We ran the study of doping limits (r2SCAN+rVV10, against HSE06's band edges) on sulvanite-type VCu₃Te₄ and found that its p-type doping limit above the VBM is -0.20 eV and its n-type dopability limit below the conduction-band minimum (CBM) is -0.14 eV.
When monoclinic SiSe₂ (C2/c) is calculated with the study of doping limits (r2SCAN+rVV10, against HSE06's band edges), the p-type doping limit above the VBM is -1.00 eV and the n-type dopability limit below the conduction-band minimum (CBM) is -0.56 eV.
When orthorhombic MgCa₃Se₄ (Cmmm) is calculated with the study of doping limits (r2SCAN+rVV10, against HSE06's band edges), the p-type doping limit above the VBM is -0.30 eV, the n-type dopability limit below the conduction-band minimum (CBM) is 0.16 eV and the higher of the two doping limits, each measured into the gap from its band edge is 0.16 eV.
When GaN is calculated with the study of doping limits (r2SCAN, against HSE06's band edges), the p-type doping limit above the VBM is 0.14 eV and the n-type dopability limit below the conduction-band minimum (CBM) is -1.20 eV.
When orthorhombic PbRb₂Br₄ (Pbca) is calculated with the study of doping limits (r2SCAN+rVV10, against HSE06's band edges), the p-type doping limit above the VBM is 0.10 eV and the n-type dopability limit below the conduction-band minimum (CBM) is 0.79 eV.
When orthorhombic Na₂Ge₂Se₅ (Pna2₁) is calculated with the study of doping limits (r2SCAN+rVV10, against HSE06's band edges), the p-type doping limit above the VBM is 0.31 eV, the n-type dopability limit below the conduction-band minimum (CBM) is 0.34 eV and the higher of the two doping limits, each measured into the gap from its band edge is 0.34 eV.
When monoclinic In₂SiO₅ (C2/c) is calculated with the study of doping limits (r2SCAN+rVV10, against HSE06's band edges), the p-type doping limit above the VBM is 1.06 eV and the n-type dopability limit below the conduction-band minimum (CBM) is -1.27 eV.
We ran the study of doping limits (r2SCAN, against HSE06's band edges) on monoclinic MgNaSiTeSe₂ (C2/m) and found that its p-type doping limit above the VBM is 0.65 eV, its n-type dopability limit below the conduction-band minimum (CBM) is 1.52 eV and its lesser of the p-type doping limit above EV and the n-type doping limit below EC is 0.65 eV.
When tetragonal Al₂GeSe (I4̄2d) is calculated with the study of doping limits (r2SCAN, against HSE06's band edges), the p-type doping limit above the VBM is 0.36 eV, the n-type dopability limit below the conduction-band minimum (CBM) is 0.27 eV and the lesser of the p-type doping limit above EV and the n-type doping limit below EC is 0.27 eV.
We ran the study of doping limits (r2SCAN, against HSE06's band edges) on Mg9HgAl4Se16 (C2) and found that its p-type doping limit above the VBM is 1.10 eV, its n-type dopability limit below the conduction-band minimum (CBM) is 0.99 eV and its lesser of the p-type doping limit above EV and the n-type doping limit below EC is 0.99 eV.
We ran the study of doping limits (r2SCAN, against HSE06's band edges) on Zn2PBr (I-42d) and found that its p-type doping limit above the VBM is 0.75 eV, its n-type dopability limit below the conduction-band minimum (CBM) is 0.86 eV and its lesser of the p-type doping limit above EV and the n-type doping limit below EC is 0.75 eV.
We ran the study of doping limits (r2SCAN+rVV10, against HSE06's band edges) on Ac2O2Te (I4/mmm) and found that its p-type doping limit above the VBM is -0.41 eV and its n-type dopability limit below the conduction-band minimum (CBM) is -1.00 eV.